First-principles data

ωB97M(2)//PBE0-D3(BJ) gives the gas-phase reaction [V(NEtMe)4]2 → 2 V(NEtMe)4 (remark: not checked against measurements; a ground state's spin is unsure; the dimer is a loose pair) an enthalpy of dissociation at 298 K of 20.2 kJ/mol. r2SCAN molecular dynamics gives the recoil ejection of NH from the surface of β-Si3N4(0001) with 6.0 NH2 and 6.0 NH per nm² (kick along the outward normal to the group NH as a whole, which has 2 N-Si bonds to the surface and whose N lies 2.35 Å below the highest atom, 1.50 nm² cell at 0 K, one trajectory after a recoil of 11.26 eV) a vertical displacement of NH at 71.56 fs of 3.53 Å, a vertical displacement of NH at 98.56 fs of 4.01 Å and a vertical displacement of NH at 124.04 fs of 4.51 Å.